Simulation summary

We ran r²SCAN on N-site Sn in Nb₄N₃ (space group I4/mmm, No. 139) (the lowest of the inequivalent sites, rich limits set by the pure elements or spontaneous vacancies, ignoring other compounds) (remark: not checked against measurements) and found that its solution energy of Sn under Nb-rich conditions, relative to bulk Sn is 7.33 eV and its solution energy of Sn under N-rich conditions, relative to bulk Sn is 9.50 eV.
When interstitially incorporated Au in amorphous TaN (relaxed from the largest voids, mean over sites) is calculated with RPBE on r2SCAN geometries (remark: not checked against measurements; a learned potential made the glass; an estimate, as the glass settled further at some sites), the solution energy relative to bulk Au is 1.01 eV.
We ran PBEsol on r2SCAN geometries on Au on Si's site in NiSi2 (space group Fm-3m) (rich limits set by the pure elements or spontaneous vacancies, ignoring other compounds) (remark: not checked against measurements) and found that its solution energy of Au under Ni-rich conditions, relative to bulk Au is -0.56 eV and its solution energy of Au under Si-rich conditions, relative to bulk Au is 0.11 eV.
We ran rev-vdW-DF2 on r2SCAN+rVV10 geometries on one He atom in amorphous TiSi2O6 (at one cell's lowest site, centred 3.04 Å from the nearest atom of the undisturbed glass, closest contact He to O 3.03 Å) (remark: not checked against measurements; a learned potential made the glass) and found that its binding energy of the dissolved species in the host (free gas as zero, negative if bound) is -0.04 eV.
We ran DD-PBE0 on r2SCAN geometries on interstitially incorporated W in amorphous Si₄O₅N₂ (charge +1, Fermi level at mid-gap, mean over cells' lowest sites) (remark: not checked against measurements; a learned potential made the glass) and found that its insertion energy relative to an isolated W atom is -3.11 eV.
When interstitial Li in Nb₂N (space group P-31m, No. 162) is calculated with RPBE on r2SCAN geometries (remark: not checked against measurements), the solution energy of Li relative to bulk Li is 3.66 eV.
When an extra Zn atom in amorphous Zr2Al2O7 (charge 0, mean over cells' lowest sites) is calculated with HSE06 on r2SCAN geometries (remark: not checked against measurements; a learned potential made the glass; charge or spin leaves the guest in some cells), the insertion energy relative to an isolated Zn atom is 1.06 eV.
When Rh-site Au in RhAl (space group Pm-3m, No. 221) is calculated with r²SCAN (remark: not checked against measurements), the solution energy of Au relative to bulk Au and bulk Rh is 2.56 eV.